First-principles data

formula & symmetry & functional & result \\
\hline
Bi2PtO6 & P312 & r²SCAN+rVV10 & calculated minimum direct band gap 1.01 eV \\
Ba$_3$Cd$_2$Sc$_2$As$_2$O$_5$ & I4/mmm & HSE & calculated minimum direct band gap 2.05 eV \\
Ba$_2$SbI & R-3m & HSEsol & calculated minimum direct band gap 1.54 eV; calculated fundamental gap including spin–orbit effects 1.30 eV; density 4.88 g cm⁻³; E$_{hull}$ (compound itself excluded from the hull) -21 meV atom⁻¹ \\
Zn2AuSbO6 & P21/c & r²SCAN+rVV10 & calculated minimum direct band gap 1.99 eV \\